{"compound": "one adsorbed Cu atom at an A-type step (square microfacet) of Cu(111) with an alternating Cu–Ge step edge", "method": "transition-state theory on RPBE with r2SCAN+rVV10's prefactor", "remark": "the same calculation in r2SCAN+rVV10 missed its lab check on barriers; the added element's arrangement is assumed; only a scale, as the barrier is under 3 kT", "Γ_hop per path on the terrace at 25 °C [s⁻¹]": 1e+11, "Γ_hop per path on the terrace at 100 °C [s⁻¹]": 1.9e+11, "Γ_hop per path on the terrace at 250 °C [s⁻¹]": 3.7e+11, "Γ_hop per path on the terrace at 400 °C [s⁻¹]": 5.4e+11}
{"compound": "isolated Ru atom adsorbed at the B-type ledge of Ir(111) (triangular microfacet geometry)", "method": "transition-state theory on RPBE with r2SCAN+rVV10's prefactor", "remark": "the same calculation in r2SCAN+rVV10 missed its lab check on barriers; functionals disagree on its spin", "Γ_hop per path on the terrace at 25 °C [s⁻¹]": 4.5e+07, "Γ_hop per path on the terrace at 100 °C [s⁻¹]": 3.9e+08, "Γ_hop per path on the terrace at 250 °C [s⁻¹]": 4.7e+09, "Γ_hop per path on the terrace at 400 °C [s⁻¹]": 1.9e+10}